Crystal; Space group; Case; Method; Remark; Result
ordered In₀.₇₅Al₀.₂₅As; P4̄3m, cubic; Ti-for-Al substitution, ordered structure, atoms exchanged with the bulk elements; r2SCAN+rVV10 with HSE06 band edges; not checked against measurements; "E_form (EF at midgap) 0.30 eV; thermodynamically stable charge state at EF = E_VBM + Eg/2 1 e"
monoclinic ZrO₂; P2₁/c, monoclinic; Hf-for-Zr substitution, chemical potentials referenced to the elemental phases; r2SCAN with HSE06 band edges; not checked against measurements; "E_form (EF at midgap) -0.16 eV; thermodynamically stable charge state at EF = E_VBM + Eg/2 0.00 e"
cubic BAs; F4̄3m, cubic; interstitial Cr atom, chemical potentials referenced to the elemental phases; rev-vdW-DF2 with HSE06 band edges; "a lower state may be missing; not checked against measurements"; "E_form (EF at midgap) 3.75 eV; thermodynamically stable charge state at EF = E_VBM + Eg/2 0.00 e"
InP; -; interstitial Li atom, chemical potentials referenced to the elemental phases; DFT-HSE06; "a lower state may be missing; not checked against measurements"; "E_form (EF at midgap) -0.88 eV; thermodynamically stable charge state at EF = E_VBM + Eg/2 1 e; formation energy E_f of the defect with charge +1 for a Fermi level at the top of the valence band -1.58 eV"
GaN; -; interstitial Li atom, chemical potentials referenced to the elemental phases; rev-vdW-DF2 with HSE06 band edges; "a lower state may be missing; not checked against measurements"; "E_form (EF at midgap) 0.30 eV; thermodynamically stable charge state at EF = E_VBM + Eg/2 1 e"
MgO; -; Sc-for-Mg substitution, chemical potentials referenced to the elemental phases; DFT-HSE06; "a hybrid suits this metal reservoir poorly; not checked against measurements"; "E_form (EF at midgap) -1.83 eV; thermodynamically stable charge state at EF = E_VBM + Eg/2 1 e; formation energy E_f of the defect with charge +1 for a Fermi level at the top of the valence band -5.10 eV; formation energy E_f of the defect with charge 0 for a Fermi level at the top of the valence band 1.16 eV"
tungstenite (WS₂); P6₃/mmc, hexagonal; interstitial Zn atom, chemical potentials referenced to the elemental phases; rev-vdW-DF2 with HSE06 band edges; "a lower state may be missing; not checked against measurements"; "E_form (EF at midgap) 1.90 eV; thermodynamically stable charge state at EF = E_VBM + Eg/2 0.00 e"
1T-HfS₂; -; interstitial Li atom, chemical potentials referenced to the elemental phases; rev-vdW-DF2 with HSE06 band edges; "a lower state may be missing; not checked against measurements"; "E_form (EF at midgap) -2.26 eV; thermodynamically stable charge state at EF = E_VBM + Eg/2 1 e"
cubic BP; -; interstitial Mg atom, chemical potentials referenced to the elemental phases; r2SCAN with HSE06 band edges; "a lower state may be missing; not checked against measurements"; "E_form (EF at midgap) 5.17 eV; thermodynamically stable charge state at EF = E_VBM + Eg/2 2 e"
Ta3N5; Cmcm; interstitial O, with the pure elements as reservoirs; r2SCAN with HSE06 band edges; "a lower state may be missing; not checked against measurements"; "E_form (EF at midgap) -0.72 eV; thermodynamically stable charge state at EF = E_VBM + Eg/2 0.00 e"
rutile TiO₂; -; interstitial Ag atom, chemical potentials referenced to the elemental phases; r2SCAN with HSE06 band edges; "a lower state may be missing; the guest may have taken a host atom's site; not checked against measurements"; "E_form (EF at midgap) 3.27 eV; thermodynamically stable charge state at EF = E_VBM + Eg/2 1 e"
Al₂MgO₄ spinel; -; C-for-O substitution, chemical potentials referenced to the elemental phases; rev-vdW-DF2 with HSE06 band edges; not checked against measurements; "E_form (EF at midgap) 10.29 eV; thermodynamically stable charge state at EF = E_VBM + Eg/2 0.00 e"